First-principles data

Zr2TiGeO8 (C222), neutral Ti interstitial, 48-atom cell by r2SCAN+D3(BJ) => calculated maximum gap around the Fermi energy 1.268 eV, calculated highest occupied to lowest unoccupied eigenvalue gap 0.000 eV
Mg$_{3}$Se$_{2}$Te (Cc, No. 9) by HISS => calculated maximum gap around the Fermi energy 3.615 eV, calculated highest occupied to lowest unoccupied eigenvalue gap 3.615 eV
RbTlClBr (P4/mmm, No. 123), neutral Cl-on-Br antisite, 32-atom host supercell by DSH => calculated maximum gap around the Fermi energy 5.022 eV, calculated highest occupied to lowest unoccupied eigenvalue gap 5.022 eV
KLiMgO$_{2}$ (C2/m, No. 12), Be substituting for Li, 1 out of 6 by r2SCAN+rVV10 => calculated maximum gap around the Fermi energy 3.580 eV, calculated highest occupied to lowest unoccupied eigenvalue gap 0.000 eV
KGeH$_{3}$ (Pm, No. 6), Sb substituting for Ge, 1 out of 6 by PBEsol => calculated maximum gap around the Fermi energy 1.630 eV, calculated highest occupied to lowest unoccupied eigenvalue gap 0.143 eV
Ra$_{2}$MgSb$_{2}$ (Ibam, No. 72), Cs substituting for Ra, 1 out of 12 by PBEsol (remark: doubtful: it relaxed to a cell whose proportions differ from the given one's by over 8%) => calculated maximum gap around the Fermi energy 0.757 eV, calculated highest occupied to lowest unoccupied eigenvalue gap 0.000 eV
GaAl$_{5}$N$_{5}$P (Cm, No. 8) by DSH => calculated maximum gap around the Fermi energy 1.727 eV, calculated highest occupied to lowest unoccupied eigenvalue gap 1.727 eV
Rb$_{3}$NbSe$_{3}$Te (R3m, No. 160), neutral Nb-on-Te antisite, 32-atom host supercell by HISS => calculated maximum gap around the Fermi energy 1.786 eV, calculated highest occupied to lowest unoccupied eigenvalue gap 1.786 eV, total spin magnetic moment of the cell 5 μ_B, maximum local spin moment 2.850 μ_B
Ca2SnO4 (Pbam), Se substituting for Sn, 1 in 4 by AM05 => calculated maximum gap around the Fermi energy 2.461 eV, calculated highest occupied to lowest unoccupied eigenvalue gap 2.461 eV; vs observed: undoped Ca2SnO4 (Pbam): band gap 5.05 eV
KAuO$_{2}$ (Cmcm, No. 63), neutral K-site vacancy, 48-atom host supercell by PBE0 => calculated maximum gap around the Fermi energy 3.002 eV, total spin magnetic moment of the cell 1 μ_B, maximum local spin moment 0.051 μ_B
Rb$_{2}$KTlI$_{4}$ (P2/m, No. 10) by HSE06 => calculated maximum gap around the Fermi energy 4.271 eV, calculated highest occupied to lowest unoccupied eigenvalue gap 4.271 eV
Rb$_{2}$MoOBr$_{5}$ (I4mm, No. 107), vanadium substituting for Mo, 1 out of 4 by WC (remark: doubtful) => calculated maximum gap around the Fermi energy 0.269 eV
InGa$_{3}$As$_{2}$Sb$_{2}$ (C2, No. 5), Ti substituting for In, 1 out of 4 by B3LYP => calculated maximum gap around the Fermi energy 1.208 eV, calculated highest occupied to lowest unoccupied eigenvalue gap 1.208 eV, total spin magnetic moment of the cell 1 μ_B, maximum local spin moment 0.892 μ_B
InAlPSb (Cc, No. 9), Sn substituting for Sb, 1 out of 8 by DD-r2SCANH (remark: doubtful: a hybrid seldom loses a moment, so this one has probably kept a false state from its start) => calculated maximum gap around the Fermi energy 1.294 eV, calculated highest occupied to lowest unoccupied eigenvalue gap 0.000 eV, total spin magnetic moment of the cell 0.000 μ_B, maximum local spin moment 0.046 μ_B
W$_{3}$MoS$_{7}$Se (Pm, No. 6) by MN12-SX => calculated maximum gap around the Fermi energy 1.316 eV, calculated highest occupied to lowest unoccupied eigenvalue gap 1.316 eV
Zn$_{4}$S$_{2}$SeTe (P3m1, No. 156), neutral Se-on-S antisite (site 2 of 4), 48-atom host supercell by PBEsol => calculated maximum gap around the Fermi energy 0.266 eV, calculated highest occupied to lowest unoccupied eigenvalue gap 0.266 eV
Sb$_{2}$Se$_{2}$Te (R3m, No. 160), As substituting for Sb (next to 3 Se and 3 Te), 1 out of 14 by r2SCAN+D3(BJ) => calculated maximum gap around the Fermi energy 0.442 eV, calculated highest occupied to lowest unoccupied eigenvalue gap 0.442 eV
In$_{3}$Si$_{3}$PTe$_{8}$ (P1, No. 1), pair in the close arrangement by r2SCAN+D3(BJ)-ATM => calculated maximum gap around the Fermi energy 0.594 eV, calculated highest occupied to lowest unoccupied eigenvalue gap 0.000 eV
HfSnO4 (P-421m) by DSH => calculated maximum gap around the Fermi energy 5.646 eV, calculated highest occupied to lowest unoccupied eigenvalue gap 5.646 eV
TiCl2, Zr substituting for Ti in a sheet, 1 in 12 by LDA => calculated maximum gap around the Fermi energy 0.972 eV, calculated highest occupied to lowest unoccupied eigenvalue gap 0.972 eV
Mg$_{3}$Zn$_{5}$S$_{8}$ (P3m1, No. 156) by LDA => calculated maximum gap around the Fermi energy 2.325 eV, calculated highest occupied to lowest unoccupied eigenvalue gap 2.325 eV
sinoite (Si$_{2}$N$_{2}$O), Co substituting for Si, 1 out of 16 by HISS (remark: doubtful) => calculated maximum gap around the Fermi energy 2.355 eV
Cs$_{2}$Se$_{2}$O$_{5}$ (P1, No. 1), Sb substituting for Se (6-fold site), 1 out of 6 by r2SCAN => calculated maximum gap around the Fermi energy 2.485 eV, calculated highest occupied to lowest unoccupied eigenvalue gap 1.130 eV
In$_{4}$PAs$_{2}$Sb (I$\bar{4}$, No. 82) by HISS => calculated maximum gap around the Fermi energy 0.753 eV, calculated highest occupied to lowest unoccupied eigenvalue gap 0.753 eV
Cd$_{5}$SSe$_{3}$Te (Cm, No. 8), neutral Se-site vacancy (site 2 of 3), 30-atom host supercell by r2SCAN+rVV10 => calculated maximum gap around the Fermi energy 0.689 eV, calculated highest occupied to lowest unoccupied eigenvalue gap 0.689 eV
β-Y2Si2O7 (C2/m), B substituting for Si, 1 in 6 by DD-r2SCANH (remark: doubtful) => calculated maximum gap around the Fermi energy 4.655 eV
Ga$_{3}$AlP$_{4}$ (P$\bar{1}$, No. 2) by HSE06 => calculated maximum gap around the Fermi energy 1.320 eV, calculated highest occupied to lowest unoccupied eigenvalue gap 1.320 eV
Cd3Zn2S5 (Imm2) by M11 => calculated maximum gap around the Fermi energy 7.390 eV, calculated highest occupied to lowest unoccupied eigenvalue gap 7.390 eV
Hf2Pt2S3Se5, neutral S-on-Pt antisite in a sheet, 36-atom cell by HISS => calculated maximum gap around the Fermi energy 1.686 eV, calculated highest occupied to lowest unoccupied eigenvalue gap 1.686 eV
In$_{5}$Al$_{3}$As$_{8}$ (Cm, No. 8), Ge substituting for Al (site 2 of 3), 1 out of 6 by HSE06 => calculated maximum gap around the Fermi energy 0.271 eV, calculated highest occupied to lowest unoccupied eigenvalue gap 0.000 eV
Sc$_{13}$Ag$_{13}$SO$_{25}$ (R3, No. 146) by HSE06 => calculated maximum gap around the Fermi energy 3.489 eV, calculated highest occupied to lowest unoccupied eigenvalue gap 3.489 eV
MgY$_{2}$O$_{4}$ (Imma, No. 74), neutral Mg-on-Y antisite (6-fold site), 28-atom host supercell by optB86b-vdW (remark: doubtful: the moment doesn't fit the electron count, so bands are partly filled on this k-mesh) => calculated maximum gap around the Fermi energy 3.655 eV, calculated highest occupied to lowest unoccupied eigenvalue gap 0.000 eV